DFT results

- Ni3Al (space group Pm-3m), randomly placed Ni vacancies, 5.8 per 100 lattice sites, or 8% of the Ni sites, begun with parallel moments: PBEsol (remark: any ferromagnetism of this host is weak, and may not be real) mean size of an atom's magnetic moment 0.12 μB, largest size of an atom's magnetic moment 0.25 μB